r2SCAN+rVV10 run on Pb2CdO2F2 in C2/m finished: distance to the convex hull = 28 meV per atom, cohesive energy Ec = 3.97 eV atom⁻¹, volumetric mass density = 8.13 g/cc, spin-orbit-corrected formation energy per atom = -1.746 eV atom⁻¹
r²SCAN run on Ca4Zn2In in R-3m finished: electric field gradient Vzz at Zn = -0.83 ×10²¹ V/m², (Vxx − Vyy)/Vzz at the Zn site = 0.00, modulus of the zinc nuclear quadrupole coupling e²Qq/h = 2.44 MHz, highest-frequency Zn NQR line = 0.733 MHz, electric field gradient Vzz at In = -0.66 ×10²¹ V/m², (Vxx − Vyy)/Vzz at the In site = 0.00
r²SCAN run on LaPd2Ga in R-3m finished: bulk modulus B = 92 GPa
r²SCAN run on SrAg4Al4 in I4/m finished: modulus of rigidity (G) = 29.5 GPa, modulus of elasticity in tension = 77.8 GPa, negative ratio of transverse to axial strain = 0.32, volumetric mass density = 5.52 g/cc, bulk modulus (K) = 72.0 GPa, AU = 5.0